{"formula": "nickel platinum bismuth oxide (NiPtBi2O8)", "sg": "#10", "case": "Sb substitutional on Bi, 1-in-4 replacement", "xc": "LDA+U", "DOS near EF (about ±0.4 eV) [states/eV per atom]": 0.221, "electron spin polarization in an energy window around EF [%]": -7.18, "M_tot per cell [μ_B]": 4.003, "largest atomic spin magnetic moment [μ_B]": 1.753}
{"formula": "manganese nickel oxide (Mn2NiO8)", "case": "Fe substitutional on Mn in a sheet, 1-in-6 replacement", "xc": "PBEsol", "remark": "doubtful", "substitutional energy [eV]": 2.16}
{"formula": "Hg7Se2Te5", "sg": "#8", "case": "neutral Hg-on-Te antisite (site 4 of 5), supercell of 42 atoms", "xc": "PBEsol", "calculated energy of the lowest unoccupied state relative to the highest occupied state [eV]": 0.000}
{"formula": "Zn5S3Se2(010) surface", "sg": "#44", "case": "9.7 Å slab", "xc": "PBEsol", "IP [eV]": 5.71}
{"formula": "calcium indium oxide (Ca6InO8)", "sg": "#225", "case": "neutral vacancy on the Ca sublattice, supercell of 30 atoms", "xc": "r2SCAN", "DOS near EF (about ±0.4 eV) [states/eV per atom]": 0.870}
{"formula": "scandium silicide (Sc3Si5)", "sg": "#157", "case": "neutral H in an interstitial position, 24-atom host supercell, Sc-rich regime", "xc": "rMS-RPBEl", "remark": "doubtful: it includes the strain energy of another functional's geometry", "defect formation enthalpy ΔHf [eV]": 0.43}
{"formula": "tin tantalum oxide (SnTaO3)", "sg": "#5", "case": "(100) surface plane, 7.7 Å slab", "xc": "HSE12", "calculated lowest direct bandgap [eV]": 1.328}
{"formula": "Pd-Au-Sn compound Pd8AuSn2", "sg": "#2", "case": "In substitutional on Sn, 1-in-6 replacement", "xc": "HSE06", "DOS near EF (about ±0.4 eV) [states/eV per atom]": 0.310}
{"formula": "SrCa7", "sg": "Fm-3m", "case": "Ba substituting for Sr, 1 in 4", "xc": "rev-vdW-DF2", "remark": "doubtful: it includes the strain energy of another functional's geometry", "substitutional energy [eV]": 0.09}
{"formula": "Nb3Ti5C8", "sg": "R3m", "case": "Sc substituting for Ti (site 4 of 5), 6.67% Sc", "xc": "PBEsol", "DOS near EF (about ±0.4 eV) [states/eV per atom]": 0.268}
{"formula": "Sc-Ni-Al compound ScNi5Al4", "sg": "#123", "xc": "rev-vdW-DF2", "DOS near EF (about ±0.4 eV) [states/eV per atom]": 0.496}
{"formula": "InBNP(010) surface", "sg": "#8", "case": "4.5 Å slab", "xc": "PBEsol", "remark": "doubtful: the cells may differ in a second way, such as a distortion that only some of them made, so their differences needn't come from the stated change", "surface energy per unit area [J/m²]": 0.44}